Simulation summary

When orthorhombic vanadium pentoxide (space group Pmmn, #59) is calculated with r2SCAN+rVV10, the G-modulus is 40 GPa and the E-modulus is 102 GPa.

We ran r2SCAN on Ti2NbMo2 (space group I4/mmm) and found that its volume per atom is 16.6 Å³ per atom.

We ran r2SCAN+rVV10 on scandium digermanide(151) surface (space group Cmcm, #63) and found that its work function Φ is 3.70 eV.

We ran the study of a defect (r2SCAN+rVV10, against HSE06's band edges) on H_i in RbNa2Bi (space group Pmmn, #59) and found that its defect formation energy E_f (E_F at midgap, most favorable chemical potentials) is 0.95 eV.

We ran r2SCAN on the (103) surface of Y2Ru5Ga9 (space group I4/mmm) and found that its H adsorption energy (r2SCAN) is -0.84 eV, its O adsorption energy (r2SCAN) is -1.89 eV and its E_ads(H) − E_ads(O) (r2SCAN) is 1.05 eV.

We ran HSE06 on CuSbS3 (space group P21/c, #14) and found that its computed direct band gap is 1.61 eV, its computed E_g (with SOC) is 1.53 eV, its ρ_calc is 3.67 g cm⁻³ and its energy above the lowest-energy combination of other phases is 134 meV atom⁻¹.

We ran r2SCAN+U on Ba3Cr4Sb(PO4)8 (space group P1, #1) and found that its volume per atom is 13.2 Å³ per atom.

When NaPt3Si2 (space group Imm2, #44) is calculated with r2SCAN, the Wulff shape elongation is 1.11, the flatness of the equilibrium crystal shape is 1.03, the percentage area of the main crystallographic form in the equilibrium habit is 23 %, the Wulff-averaged surface energy is 1.16 J/m², the nanoparticle formation energy (size 5 nm) is -0.575 eV atom⁻¹ and the sphericity of the equilibrium crystal shape is 0.94.

We ran r2SCAN on Hf2Rh3In2 (space group R3m, #160) and found that its net spin moment is 0.00 Bohr magnetons per atom.

When the (50-1) surface of Fe8Co2Ga (space group C2/m) is calculated with r2SCAN, the work function Φ is 3.87 eV.

When Ni3Si4 (space group Pnma, #62) is calculated with r2SCAN, the volume per atom is 12.4 Å³ per atom.

We ran PBEsol on Hf5Si3 (space group P63/mcm, #193) and found that its G-modulus is 93 GPa and its E-modulus is 232 GPa.